Calculated properties

CuAu-ordered In0.5Ga0.5P, uniaxial [001] strain of +1%, laterally clamped / DFT (PBEsol) / energy difference ΔE with respect to the unstrained lattice: 0.766 meV atom⁻¹ / uniaxial normal stress (compression negative): 1.119 GPa
CdTe, +1.5% shear, axes [001] and [110] / MS-B86bl / energy difference ΔE with respect to the unstrained lattice: 0.487 meV atom⁻¹ / shearing stress (τ): 0.302 GPa
CaClI (C2/m, No. 12), -1.5% uniaxial deformation along [001] / PBEsol+D3 / energy difference ΔE with respect to the unstrained lattice: 0.678 meV atom⁻¹ / uniaxial normal stress (compression negative): -0.462 GPa
laitakarite (Bi4Se3) (R-3m, No. 166), uniaxial [1-100] strain of -4.5%, laterally clamped / HSE06+D3(BJ) / energy difference ΔE with respect to the unstrained lattice: 18.72 meV atom⁻¹ / uniaxial normal stress (compression negative): -4.684 GPa